Calculated properties

## amorphous InGaZnO4 (cooled at 270 K/ps), O atom (bonded to 2 In and 1 Zn; 2.90 Å from the defect) (the higher in coupling of 2 such) at an O vacancy (charge 0; the missing O was bonded to 1 In, 2 Ga and 1 Zn; nearest metals In at 1.2 Å, Ga at 1.7 Å, Ga at 2.3 Å, Zn at 2.6 Å and In at 3.6 Å)
LAK on r²SCAN geometries results
remark: such values missed their lab check; a learned potential made the glass
¹⁷O quadrupole coupling C_Q (eQV_zz/h): 5.80 MHz